First-principles data

At the PBEsol+DMFT level, a carbon-on-nitrogen substitution (next to 3 Mg and 3 Ta) in MnTa3Mg4N8 (No. 166) (1-in-16 replacement) shows a maximum dynamically screened moment of a d shell in the paramagnetic state of 4.578 μ_B and an instantaneous d-shell moment (maximum over sites) of 4.626 μ_B. According to PBEsol+DMFT, NbBr2I2 (No. 71) has a maximum dynamically screened moment of a d shell in the paramagnetic state of 0.000 μ_B and an instantaneous d-shell moment (maximum over sites) of 1.604 μ_B. At the PBEsol+DMFT level, Na substituting for Ge in FeGe2 (I4/mcm) (1 in 16) shows a maximum dynamically screened moment of a d shell in the paramagnetic state of 1.130 μ_B and an instantaneous d-shell moment (maximum over sites) of 1.986 μ_B. At the PBEsol+DMFT level, Co2Ir3Ru2(001) (No. 12) (t_film = 15.6 Å) shows a maximum dynamically screened moment of a d shell in the paramagnetic state of 0.740 μ_B, an instantaneous d-shell moment (maximum over sites) of 1.629 μ_B and a mass enhancement m*/m of 1.524.